the entrance-channel complex of the gas-phase Al(CH3)2Cl + CH3CH2OH → Al(CH3CH2O)(CH3)Cl + CH4 protolysis (in the singlet electronic state) was studied in r²SCAN-D4//ωB97X-D3(BJ) (remark: not checked against measurements), where its ΔH_298 with respect to the isolated reactants equals -100.8 kJ mol⁻¹.
Within r²SCAN ΔSCF, an In atom (with a share of the trapped electrons; neighbours O at 2.10, 2.12, 2.15 and 2.16 Å; nearest metal In at 2.80 Å; 2.28 Å from the defect) at an O vacancy (charge 0; the missing O was bonded to 3 In; nearest metals In at 1.7 Å, In at 2.3 Å, In at 2.5 Å, In at 3.0 Å and In at 3.2 Å) in a-In-Zn-O (cation ratio In:Zn = 2:1) (remark: not checked against measurements; a learned potential made the glass; the structure isn't a minimum in HSE06) is found to have an indium 3d core-level binding energy minus its mean value in the film without defects of -0.11 eV.
Within r²SCAN, an O atom (bonded to 1 In and 2 Ga; 2.80 Å from the defect) at interstitial H (charge +1; as a hydroxyl; nearest metals In at 2.5 Å, Ga at 2.6 Å, In at 2.7 Å, In at 2.7 Å and In at 2.7 Å) in amorphous 3:1:1 indium-gallium-zinc oxide (remark: not checked against measurements; a learned potential made the glass; without the cell's charged background, about 0.2 eV higher per unit of positive charge; with the core hole its sign may differ) is found to have an initial-state O 1s binding energy relative to the average for oxygen in the defect-free film of 0.32 eV and a defect-induced initial-state shift in the O 1s binding energy of the same atom of 0.07 eV.
Within r²SCAN + one-dimensional multiphonon theory with HSE06 coupling, the Ca–B complex (Ca_Ga–B_Ga) in wurtzite gallium(III) nitride (μ_tot(q = 0) = 1 μB, μ_tot(q = -1) = 0 μB) (remark: from an extrapolated curve; near or past the s-wave limit, so it only shows fast capture; such values missed their lab check badly, and real capture can be far faster) is found to have a hole trapping cross-section at room temperature, direct multiphonon mechanism, trap charge -1 before capture of 5e-13 cm².
Interstitial Pd in Pb2ZrTiO6 (R3m) was studied in DD-RSH-CAM (remark: a lower state may be missing; this method missed its lab check on levels), where its E_ZPL (hole capture, initial charge +1) equals 2.34 eV, its reorganization energy for hole capture by the q = +1 defect equals 1.40 eV, its emission peak energy for radiative hole capture in charge state +1 equals 0.94 eV and its emission linewidth at room temperature for hole capture by the +1 charge state equals 0.73 eV.
An O atom (neighbours Zn at 1.95 Å (which has 4 O), Zn at 1.97 Å (4 O), In at 2.09 Å (6 O), In at 2.47 Å (5 O); 2.95 Å from the defect) at an O vacancy holding one H (charge +1; as H on metal; the missing O was bonded to 1 In and 2 Zn; nearest metals Zn at 1.7 Å, Zn at 1.9 Å, In at 2.2 Å, Zn at 3.3 Å and Zn at 3.5 Å) in a-In-Zn-O (cation ratio In:Zn = 1:1) was studied in r²SCAN (remark: such values missed their lab check; a learned potential made the glass; the sign means little, as η is near 1), where its ¹⁷O C_Q equals 2.28 MHz and its quadrupolar asymmetry parameter ηQ equals 0.80.
Within r²SCAN ΔSCF on r²SCAN+rVV10 geometries, a C atom (bonded to 3 H, and to Si of the surface) of intact adsorbed CH3 on clean (001) face of TiSi2 in the C54 structure (adsorbed at a surface density of 0.64 × 10¹⁴ per cm²) (remark: not checked against measurements; the thin slab distorts; the surface is metastable, as it has a lower form) is found to have a work-function-corrected C 1s binding energy shift vs. C with 4 bonded H neighbours in CH4 vapour (Φ of the adsorbate-free surface added) of -2.76 eV, a carbon 1s chemical shift (initial-state part, relative to carbon bonded to 4 H in CH4 vapour, after adding the work function of the surface without adsorbates) of 0.89 eV and a final-state (FS) term of the C 1s CLS (ref. C bound to 4 H in CH4 gas, adsorbate-free surface WF added) of -3.65 eV.
The ligand transfer F* + NbCl5 → Cl* + NbFCl4, which hands Cl to a top Zr atom (originally bonded to 6 F) on β-ZrF4(100) (1.54 nm² cell) was studied in r²SCAN+rVV10, where its bond distance of the new Cl–Zr bond in the final state equals 2.32 Å.